## hafnium tantalum nitride HfTa3N6 (P2_1/m), neutral vacancy on the Ta sublattice (site 3 of 3), 40-site supercell
OFR2 results
density of states within about 0.4 eV of the Fermi level: 0.129 states/eV per atom

## Ca-Ag-In compound CaAg3In (I4mm), (100) surface plane, thickness t = 6.2 Å
HISS+SOC results
work function: 3.4 eV